an extra Al atom in amorphous SiO2 of low density, charge +1, mean over cells by r2SCAN (remark: the glass is a bond-switching model) => atoms-in-molecules charge of Al in the pre-migration state 2.60 e, total magnetisation at the starting point of the migration path 0 Bohr magnetons, distance between Al and the closest neighboring atom in the initial configuration for migration 1.69 angstrom, deformation energy of the glass, initial site of the hop 9.75 eV
m-hafnium dioxide, Cr dopant on a Hf site, charge 0, spin 1, about C1 symmetry, nucleus: O with 1 Cr at 2.06 Å and 3 Hf at 2.17 to 2.26 Å, 2.06 Å from the atom with the most spin by HSE06 => oxygen-17 hyperfine interaction tensor eigenvalue closest to zero 0.79 MHz, intermediate-magnitude principal value of the ¹⁷O hyperfine tensor -2.58 MHz, largest-magnitude principal value of the ¹⁷O hyperfine tensor 5.80 MHz, core-polarisation term of the isotropic ¹⁷O HFCC -1.59 MHz
adsorbate-free Ir(111), Cl atom (in Cl3Ge; bonded to Ge) of reacted GeCl4 (split into Cl3Ge (on Ir) and Cl (on Ir)), coverage 0.98 × 10¹⁴ cm⁻² by r2SCAN ΔSCF on r2SCAN+rVV10 geometries (remark: its lab check passed, but had no case like this; other products may be lower; a charge-transfer final state, so the main line may lie higher) => Cl 2p3/2 BE (vs. EF, one-point calibration to experiment) 198.65 eV
SiH3(NiPr2) adsorbed on a β-Si3N4(0001) surface terminated with 6.0 NH2 nm⁻² and 6.0 NH nm⁻², molecularly adsorbed at 0.67 per nm² by r2SCAN+rVV10 (remark: not checked against measurements) => adsorption energy E_ads (negative = exothermic) -0.54 eV
rock-salt titanium(III) nitride (space group Fm-3m), O at an interstitial site, in the lowest-lying minimum on its diffusion path by RPBE (remark: not checked against measurements) => elastic dipole P, with Pij = P δij (positive for expansion of the host) 20.3 eV
N* adlayer on Si-terminated ZrSi2(021) (cell axes c < a < b), in-plane cell area 0.92 nm² by harmonic free energies on rev-vdW-DF2 (remark: not checked against measurements; rough, and ignores reactions; a lower bound, as no denser layer was counted) => equilibrium areal density of the adsorbate at 200 °C and a N2 pressure of 10 Pa 18.6 per nm², equilibrium areal density of the adsorbate at 300 °C and a N2 pressure of 10 Pa 18.6 per nm², equilibrium areal density of the adsorbate at 400 °C and a N2 pressure of 10 Pa 18.6 per nm²
Si(001) 2×1 surface without co-adsorbates, reaction BH2* → BH* + H* (decomposition of an adsorbed fragment; the group's H moves to a surface Si atom that is three or more bonds from its site, and its B atom bonds to a surface Si atom that is two bonds from its site) at the two atoms of one dimer (Si-BH2 and Si-H), A = 2.36 nm² per surface cell by RPBE//r2SCAN+rVV10 (remark: not checked against measurements; a bare dimer is flat rather than buckled in some state; the surface rearranged as it relaxed) => reaction energy -0.26 eV, ΔEr to the product at the lowest-energy site found -0.64 eV
H2 on Mo(321) with 16.2 preadsorbed Si atoms per nm², in-plane cell area 1.11 nm² by optB88-vdW//rev-vdW-DF2 (remark: the same calculation in rev-vdW-DF2 missed its lab check on clean surfaces) => E_ads (negative if bound) -0.09 eV
bare CoSi2(111), ending in a Si-Co-Si trilayer, C atom (bonded to 3 H and C) of intact adsorbed Pt(MeCp)Me3, coverage 0.91 per nm² by r2SCAN ΔSCF on r2SCAN+rVV10 geometries (remark: its lab check passed, but had no case like this) => C 1s BE (vs. EF, one-point calibration to experiment) 285.24 eV
2×1-reconstructed clean Ge(001), reaction 2 P (top layer) → P2(g) + a dimer vacancy (desorption of a group V dimer) at the two atoms of one dimer (bare P and bare P), A = 2.56 nm² per surface cell by HSE06-D3(BJ)//r2SCAN+rVV10 (remark: not checked against measurements; its electronic state is in doubt; no saddle was found) => activation energy barrier (Ea) 4.64 eV
amorphous In-Ga-Zn oxide (In:Ga:Zn = 1:3:2), Zn atom (bonded to 4 O; 3.59 Å from the defect) at an O vacancy holding one H (charge -1; as H on metal; the missing O was bonded to 3 Ga; nearest metals Ga at 1.6 Å, Ga at 1.8 Å, Ga at 2.1 Å, Ga at 3.4 Å and Ga at 3.6 Å) by r2SCAN (remark: such values missed their lab check; a learned potential made the glass; metals trap two of the electrons, and in HSE06 such forms are almost never as stable as charge +1; the sign means little, as η is near 1) => nuclear quadrupole coupling constant C_Q of ⁶⁷Zn -26.3 MHz, quadrupole asymmetry parameter η 0.91
reaction chain-C6* → CCCC* + C2* on Si-terminated IrSi(011) (axes b < a < c), chain-C6: a chain of bare carbon atoms by rev-vdW-DF2 (remark: this method missed its lab check) => ETS − EIS, with the adsorbed reactant as initial state 1.72 eV
gas-phase electron–VOF collision process yielding the VO⁺ fragment ion, a neutral F atom and 2 free electrons by PBE0-D3(BJ)//ωB97X-D3(BJ) (remark: not checked against measurements) => thermochemical reaction threshold ΔE(0 K) 12.93 eV
3-atom Rh cluster on the bare (001) surface of tetragonal, β-Mo2N-type W2N, lowest-energy motif found, surface reactions not excluded by r2SCAN+rVV10 (remark: this method missed its lab check; it reacts with the surface, and a lower structure may well be missing; the slab's magnetism may be an artefact; the surface is metastable, as it has a lower form) => energy released per atom when isolated adatoms aggregate into the cluster (positive if exothermic) -0.02 eV, ΔE per atom relative to bulk metal -0.34 eV, binding energy per atom relative to free atoms (positive = bound) 6.12 eV
the gas-phase dissociative ionization e⁻ + BCl3(NCMe) → BCl2(NCMe)⁺ + Cl + 2 e⁻, NCMe: acetonitrile by B2GP-PLYP-D3(BJ)//ωB97X-D3(BJ) (remark: not checked against measurements) => thermochemical reaction threshold ΔE(0 K) 9.94 eV
gas-phase dissociative electron attachment e⁻ + WOCl4(NHMe2) → WCl4(NHMe2) + O⁻ by r2SCAN-D4//ωB97X-D3(BJ) (remark: not checked against measurements) => thermochemical reaction threshold ΔE(0 K) 4.58 eV
a-InGaZnO (In:Ga:Zn = 1:1:4), O atom (bonded to 1 Ga and 3 Zn; 2.87 Å from the defect) at an O vacancy holding one H (charge -1; as H on metal; the missing O was bonded to 1 In and 3 Zn; nearest metals Zn at 1.6 Å, Zn at 1.8 Å, In at 2.0 Å, Zn at 2.1 Å and Zn at 3.5 Å) by HSE06 on r2SCAN geometries (remark: such values missed their lab check; a learned potential made the glass; it may ionize in a larger cell; metals trap two of the electrons, and in HSE06 such forms are almost never as stable as charge +1) => oxygen-17 quadrupolar coupling C_Q -2.81 MHz
oxygen vacancy in amorphous indium–gallium–zinc oxide (In:Ga:Zn atomic ratio 1:2:1), 171-atom model no. 8 by HISS (remark: a learned potential made the glass; not checked against measurements; corrected for the glass's own relaxation) => percolation threshold energy for long-range hopping above the most stable site, charge state +2 1.42 eV
HBr adsorbed on Ru(0001), with a quarter layer of O in hcp hollows (2×2), coverage 0.99 per nm², reacted: split into Br (on Ru) and H (on Ru), 1 Br-H bond opened by vdW-DF2 (remark: not checked against measurements; other products may be lower) => reactive adsorption energy from the gas (negative if exothermic) -1.23 eV
gas-phase reaction Ru(chd)(CO)2 + cyclo[NHSiH2NHSiH2] → RuH(cyclo[NSiH2NHSiH2])(chd)(CO)2, second reactant: a molecular model of a silazane ring of two Si; surface modeled: silicon nitride; chd: 1,3-cyclohexadiene by ωB97X-D3(BJ) (remark: the path may end in a higher isomer of the product) => separation in the product of the hydrogen and nitrogen atoms whose bond was cleaved 3.67 angstrom, Mayer bond order between the formerly bonded H and N atoms in the product 0.00, r(Ru–H) for the bond formed in the product 1.61 angstrom, Mayer bond order between the newly bonded Ru and H atoms in the product 0.75, r(Ru–N) for the bond formed in the product 2.12 angstrom, Mayer bond order between the newly bonded Ru and N atoms in the product 0.64
the gas-phase silylation CuCl + SiH2Cl2 → Cu(SiHCl2) + HCl by CCSD(T)//ωB97X-D3(BJ) (remark: not checked against measurements; its basis overbinds saddles with such heavy atoms, so the barrier is probably too low) => ΔH‡(298 K) relative to separated reactants on the singlet surface 74.7 kJ mol⁻¹
wurtzite GaN with In on 8.33% of the cation sites, (0001) film at -3% biaxial strain, one quasi-random Ga44In4N48 cell, single domain by LDA (remark: not checked against measurements) => piezoelectric tensor component e33 0.55 C m⁻², piezoelectric tensor component e31 -0.77 C m⁻², piezoelectric tensor component e15 -0.49 C m⁻², piezoelectric stress constant e31,f of a clamped thin film -0.91 C m⁻²
gas-phase reaction PH2(vinyl) → PH2 + vinyl by a collision-limit estimate on ωB97M-V//PBE0-D3(BJ) (remark: not checked against measurements) => upper bound on log10(k∞/s⁻¹) at 200 °C -19.2, upper bound on log10(k∞/s⁻¹) at 300 °C -12.6, upper bound on log10(k∞/s⁻¹) at 400 °C -8.0
InGaZnO4 in a low-density amorphous state at 5.24 g/cm³, H atom (of a hydroxyl; nearest O at 0.977 and 2.07 Å; its O has In at 2.07 Å (which has 6 O), In at 2.11 Å (6 O)) at an O vacancy holding two H (charge +2; as one H on metal and a hydroxyl; the missing O was bonded to 2 Ga and 2 Zn; nearest metals Ga at 1.8 Å, Ga at 1.9 Å, Zn at 2.6 Å, Zn at 3.4 Å and Zn at 3.6 Å) by LAK on r2SCAN geometries (remark: such values missed their lab check, which had only other elements; a learned potential made the glass; includes a lasting rearrangement of the glass) => ²H quadrupole coupling C_Q (eQV_zz/h) 0.258 MHz, quadrupole asymmetry parameter η 0.08